Calculated properties

## copper (Cu) in Fm-3m, No. 225, H–vacancy complex
r2SCAN+rVV10 on rescaled r2SCAN geometries results
remark: not checked against measurements
log10 of the vacancies per host atom needed to trap half of the H (100 °C): -4.9
log10 of the vacancies per host atom needed to trap half of the H (400 °C): -3.1
log10 of the vacancies per host atom needed to trap half of the H (800 °C): -2.2

## AlSc in Pm-3m, No. 221, hydrogen trapped by the aluminum vacancy
r2SCAN+rVV10 on rescaled r2SCAN geometries results
remark: not checked against measurements
log10 of the vacancies per host atom needed to trap half of the H (100 °C): -9.5
log10 of the vacancies per host atom needed to trap half of the H (400 °C): -5.5
log10 of the vacancies per host atom needed to trap half of the H (800 °C): -3.6